compound, system, method, remark, result
a-GaZnO (Ga:Zn = 1:2), "O atom (bonded to 4 Zn; 2.90 Å from the defect) at an O vacancy with one H 2.6 Å away (charge -1; as H on metal; the missing O was bonded to 4 Zn; the metals nearest to the vacant site are Zn at 1.5 Å, Zn at 1.6 Å, Zn at 1.8 Å, Zn at 2.1 Å and Zn at 3.5 Å)", r2SCAN, "such values missed their lab check; a learned potential made the glass; metals trap two of the electrons, and in HSE06 such forms are almost never as stable as charge +1", NQCC C_Q for ¹⁷O 1.88 MHz; asymmetry η_Q of the quadrupole coupling tensor 0.34
amorphous In-Ga-Zn oxide (In:Ga:Zn = 10:1:1), "O atom (bonded to 3 In and 1 Ga; 2.80 Å from the defect) at an O vacancy (charge 0; the missing O was bonded to 3 In and 1 Ga; nearest metals Ga at 1.5 Å, In at 2.2 Å, In at 2.2 Å, In at 2.8 Å and In at 3.6 Å)", LAK on r2SCAN geometries, such values missed their lab check; a learned potential made the glass; the structure isn't a minimum in HSE06; includes a lasting rearrangement of the glass, NQCC C_Q for ¹⁷O 2.18 MHz
a-InGaZnO4 obtained at a quenching rate of 3 K ps⁻¹, "O atom (bonded to 1 Ga and 3 Zn; 3.26 Å from the defect) at an O vacancy with one H 3.6 Å away (charge -1; as H on metal; the missing O was bonded to 2 In and 1 Zn; the metals nearest to the vacant site are Zn at 1.4 Å, Ga at 1.5 Å, In at 2.4 Å, Zn at 2.9 Å and Zn at 3.5 Å)", r2SCAN, "such values missed their lab check; a learned potential made the glass; metals trap two of the electrons, and in HSE06 such forms are almost never as stable as charge +1; the sign means little, as η is near 1", NQCC C_Q for ¹⁷O -2.50 MHz; asymmetry η_Q of the quadrupole coupling tensor 0.90
amorphous indium gallium zinc oxide with an atomic ratio of In:Ga:Zn = 1:2:1, "O atom (bonded to 2 In, 1 Ga and 1 Zn; 2.64 Å from the defect) at an O vacancy (charge +2; the missing O was bonded to 2 In and 1 Ga; nearest metals Ga at 2.4 Å, In at 2.4 Å, In at 2.4 Å, Zn at 3.0 Å and In at 3.6 Å)", HSE06 on r2SCAN geometries, such values missed their lab check; a learned potential made the glass, NQCC C_Q for ¹⁷O -4.29 MHz
a-InGaO (In:Ga = 1:2), "O atom (bonded to 3 Ga; 3.24 Å from the defect) at an O vacancy holding one H (charge -1; as H on metal; the missing O was bonded to 3 Ga; nearest metals Ga at 1.9 Å, Ga at 2.1 Å, Ga at 2.4 Å, Ga at 2.7 Å and Ga at 3.4 Å)", r2SCAN, "such values missed their lab check; a learned potential made the glass; it may ionize in a larger cell; metals trap two of the electrons, and in HSE06 such forms are almost never as stable as charge +1", NQCC C_Q for ¹⁷O 5.16 MHz; asymmetry η_Q of the quadrupole coupling tensor 0.56
a-GaZnO (Ga:Zn = 1:5), "O atom (bonded to 2 Ga and 1 Zn; 3.52 Å from the defect) at interstitial H (charge -1; as a hydroxyl; nearest metals Zn at 2.5 Å, Zn at 2.5 Å, Zn at 2.8 Å, Zn at 2.9 Å and Ga at 3.0 Å)", r2SCAN, "such values missed their lab check; a learned potential made the glass; metals trap two of the electrons, and in HSE06 such forms are almost never as stable as charge +1; includes a lasting rearrangement of the glass", NQCC C_Q for ¹⁷O 5.12 MHz; asymmetry η_Q of the quadrupole coupling tensor 0.23
a-GaZnO (Ga:Zn = 2:1), "O atom (bonded to 2 Ga and 1 Zn; 2.56 Å from the defect) at an O vacancy with one H 2.8 Å away (charge -1; as H on metal; the missing O was bonded to 2 Ga and 1 Zn; the metals nearest to the vacant site are Ga at 1.5 Å, Ga at 1.5 Å, Zn at 2.6 Å, Ga at 3.5 Å and Zn at 3.5 Å)", LAK on r2SCAN geometries, such values missed their lab check; a learned potential made the glass; metals trap two of the electrons, NQCC C_Q for ¹⁷O 4.79 MHz
a-InZnO (In:Zn = 5:1), "O atom (bonded to 2 In and 2 Zn; 2.67 Å from the defect) at an O vacancy (charge 0; the missing O was bonded to 3 In and 1 Zn; nearest metals In at 2.1 Å, Zn at 2.1 Å, In at 2.1 Å, In at 2.4 Å and In at 3.8 Å)", LAK on r2SCAN geometries, such values missed their lab check; a learned potential made the glass; it may ionize in a larger cell, NQCC C_Q for ¹⁷O -2.29 MHz
amorphous indium gallium zinc oxide with an atomic ratio of In:Ga:Zn = 2:3:1, "O atom (bonded to 1 In and 2 Ga; to 1 In and 3 Ga without the defect; 2.76 Å from the defect) at interstitial H (charge +1; as a hydroxyl; nearest metals Ga at 2.3 Å, Ga at 2.5 Å, Ga at 2.5 Å, Ga at 2.9 Å and Zn at 3.0 Å)", r2SCAN, such values missed their lab check; a learned potential made the glass; includes a lasting rearrangement of the glass, NQCC C_Q for ¹⁷O 5.98 MHz; asymmetry η_Q of the quadrupole coupling tensor 0.19
a-InGaO (In:Ga = 1:1), "O atom (bonded to 2 In and 1 Ga; 3.31 Å from the defect) at an O vacancy (charge 0; the missing O was bonded to 1 In and 2 Ga; nearest metals Ga at 1.4 Å, In at 1.9 Å, Ga at 2.2 Å, In at 3.6 Å and Ga at 3.7 Å)", LAK on r2SCAN geometries, such values missed their lab check; a learned potential made the glass, NQCC C_Q for ¹⁷O 4.89 MHz
a-InZnO (In:Zn = 1:2), "O atom (bonded to 2 In and 2 Zn; to 2 In and 1 Zn without the defect; 3.24 Å from the defect) at interstitial H (charge -1; as a hydroxyl; nearest metals Zn at 2.5 Å, Zn at 2.7 Å, In at 2.8 Å, Zn at 2.8 Å and In at 3.1 Å)", LAK on r2SCAN geometries, "such values missed their lab check; a learned potential made the glass; it may ionize in a larger cell; metals trap two of the electrons, and in HSE06 such forms are almost never as stable as charge +1; includes a lasting rearrangement of the glass", NQCC C_Q for ¹⁷O -2.46 MHz
a-InGaO (In:Ga = 2:1), "O atom (bonded to 3 In and 1 Ga; 2.77 Å from the defect) at interstitial H (charge -1; as a hydroxyl; nearest metals In at 2.5 Å, Ga at 2.7 Å, In at 2.8 Å, In at 2.8 Å and Ga at 2.9 Å)", LAK on r2SCAN geometries, "such values missed their lab check; a learned potential made the glass; it may ionize in a larger cell; metals trap two of the electrons, and in HSE06 such forms are almost never as stable as charge +1; includes a lasting rearrangement of the glass", NQCC C_Q for ¹⁷O 1.88 MHz